Simulation summary

At the vdW-DF3-opt1 level, MnAl5 (P-62m) (+1.5% biaxial strain in the (0001) plane) shows a softest optical mode frequency at q = 0 (negative if unstable) of 164.2 cm^-1.

At the MACE-MPA-0 (machine-learned potential) level, Sc$_{4}$HfZrCo$_{6}$ (#139) shows a G$_{H}$ of 58.70 GPa, an E$_{Hill}$ of 151.8 GPa, a Γ-point frequency of the computational cell's topmost phonon branch of 261.0 cm^-1, an E$_{mix}$ (ref. Sc$_{2}$ZrCo$_{3}$ and Sc$_{2}$HfCo$_{3}$, both P4/mmm) of 0.931 meV per atom, a Voigt-Reuss-Hill Poisson ratio ν$_{VRH}$ of 0.293 and a speed of sound (longitudinal, polycrystalline) of 5.293 km s⁻¹.

At the HSE06 hybrid DFT level, FeSi (Pm-3m) (+3% biaxial strain in the (001) plane, other dimensions held) shows an energy relative to the unstrained structure of 37.78 meV per atom and a ⟨σ$_{∥}$⟩ (tension positive) of 18.64 GPa.

According to rigid-ion Morse (force field), Mg$_{2}$TiSnO$_{6}$ (#146) has a G$_{H}$ of 73.77 GPa, an E$_{Hill}$ of 191.2 GPa, a C$_{11}$ of 305.0 GPa, a C$_{12}$ of 121.5 GPa, a C$_{13}$ of 82.01 GPa and a C$_{33}$ of 241.3 GPa.